Compound  System  Theory  Remark  Result
free-standing (101) slab of polar orthorhombic (Pca21) HfO2 with 8 cation layers  polar axis c, with 1 × (Cl⁻ added on the positive face and H⁺ added on the negative face) per 36 Å² cell  r²SCAN on r²SCAN+rVV10 geometries  not checked against measurements; the bare film is only metastable  HCl adsorption energy per pair of charges placed on the faces, relative to the clean slab (negative if exothermic) -3.841 eV
unsupported 6-cation-layer ZrO2 (001) slab cleaved from the tetragonal P42/nmc phase  indexed on a 3.6 × 3.6 × 5.2 Å cell, with 1 × (O added as a peroxide) on each face per 26 Å² cell  one-shot HSE06 on r²SCAN+rVV10 orbitals and geometries  not checked against measurements; the bare film is only metastable  oxygen adsorption energy E_ads per adatom in the peroxo configuration, with respect to the clean film and O2 (exothermic if negative) 0.222 eV; ΔIP vs. bare film (bulk VBM reference, mean of both surfaces) 0.08 eV
a free-standing (100) film of 6 cation layers cut from antipolar orthorhombic (Pbca) Hf0.5Zr0.5O2  indexed on a 10.0 × 5.2 × 5.1 Å cell, Hf and Zr in alternate planes, with 1 HF taken up on each face per 27 Å² cell  PBEsol on r²SCAN+rVV10 geometries  not checked against measurements; the bare film is only metastable  adsorption energy per HF relative to the bare film (negative if favorable) -2.214 eV
a free-standing (0001) film of 6 cation layers cut from wurtzite (P63mc) AlN  2×2 cell, with 2 × (F⁻ added on the positive face and H⁺ added on the negative face) per 33 Å² cell  r²SCAN on r²SCAN+rVV10 geometries  not checked against measurements; includes the effect of the field from its faces' net charge; the bare film is only metastable  HF adsorption energy per pair of charges placed on the faces, relative to the clean slab (negative if exothermic) -6.329 eV
a free-standing (0001) film of 6 cation layers cut from wurtzite (P63mc) ZnO  2×2 cell, with 3 × (F⁻ added on the positive face and H⁺ added on the negative face) per 36 Å² cell  r²SCAN+rVV10  not checked against measurements; unsure, as the film's gap is nearly or fully closed in r2SCAN+rVV10; includes the effect of the field from its faces' net charge; the bare film is only metastable  HF adsorption energy per pair of charges placed on the faces, relative to the clean slab (negative if exothermic) -1.948 eV